[r2SCAN+U] orthorhombic MgHg2Se3 in Cmc21: computed min. direct gap = 0.66 eV
[HSE06+D3] wurtzite cadmium selenide: computed min. direct gap = 1.64 eV, crystallographic density Dx = 5.73 g/cc [measured: band gap 1.7 eV (bulk), density 5.74 g/cm³ (300 K)]
[HSE06 hybrid DFT] orthorhombic MgInGaO4 in Imma: computed min. direct gap = 3.68 eV
[HSE06 hybrid DFT] tetragonal AuGaSe2 in I-42d: computed min. direct gap = 0.26 eV
[HSE06 hybrid DFT] Sr4V4O11 in C2/c: computed min. direct gap = 1.68 eV, crystallographic density Dx = 5.19 g/cc, energy relative to competing phases = 36 meV atom⁻¹
[HSE06 hybrid DFT] monoclinic Si2BP in Cc: computed min. direct gap = 0.88 eV
[HSE06 hybrid DFT] gamma-magnesium orthogermanate: computed min. direct gap = 5.22 eV [measured: Mg2GeO4 (spinel, Fd-3m): optical gap 5.1 eV (film, spectroscopic ellipsometry)]
[r2SCAN meta-GGA] monoclinic Ba3Sn4P6 in P21/m: computed min. direct gap = 0.95 eV
[HSE06 hybrid DFT] MgScAlO4 in R3m: computed min. direct gap = 6.11 eV
[HSE06 hybrid DFT] tetragonal Ag2GaBSe4 in I-4: computed min. direct gap = 1.99 eV
[HSE06 hybrid DFT] tetragonal Ag2MgGeTe4 in I-4: computed min. direct gap = 1.09 eV, computed SOC-corrected band gap = 0.87 eV
[HSE06 hybrid DFT] thortveitite-type In2Ge2O7 in C2/m: computed min. direct gap = 3.86 eV, computed SOC-corrected band gap = 3.86 eV [measured: band gap 4.43 eV]
[HSE06 hybrid DFT] rhombohedral La3BiO6 in R-3: computed min. direct gap = 3.97 eV
[HSE06 hybrid DFT] wolframite-type manganese tungstate: computed min. direct gap = 3.63 eV, crystallographic density Dx = 7.23 g/cc, energy relative to competing phases = -82 meV atom⁻¹ [measured: density 7.2 g/cm³]
[HSE06 hybrid DFT] SrBe2N2 in I4/mcm: computed min. direct gap = 3.18 eV
[HSE06 hybrid DFT] orthorhombic ZnSiAsP in I212121: computed min. direct gap = 1.84 eV
[HSE06 hybrid DFT] orthorhombic Mg3WN4 in Pmn21: computed min. direct gap = 4.98 eV
[HSE06 hybrid DFT] trigonal SrZn2As2 in P-3m1: computed min. direct gap = 1.15 eV
[HSE06 hybrid DFT] monoclinic chromium metaphosphate in Cc: computed min. direct gap = 5.21 eV, crystallographic density Dx = 2.99 g/cc, energy relative to competing phases = 20 meV atom⁻¹
[HSE06 hybrid DFT] tetragonal Ga2SiSe in I-42d: computed min. direct gap = 1.92 eV, computed SOC-corrected band gap = 1.69 eV
[HSE06 hybrid DFT] triclinic BGGS in P1: computed min. direct gap = 3.93 eV, crystallographic density Dx = 3.76 g/cc, energy relative to competing phases = 9 meV atom⁻¹ [measured: BaGa2GeS6 (trigonal, R3): band gap 3.26 eV, density 3.902 g/cm³ (calculated from lattice parameters, X-ray)]
[HSE06 hybrid DFT] cubic NaFeAlH6 in F-43m: computed min. direct gap = 3.92 eV
[r2SCAN+U] triclinic Na4CrO5 in P1: computed min. direct gap = 0.93 eV
[r2SCANh] vanadium dioxide(B) in C2/m: computed min. direct gap = 0.85 eV, crystallographic density Dx = 4.08 g/cc, energy relative to competing phases = 7 meV atom⁻¹ [measured: density 4.05 g/cm³ (VO2(B))]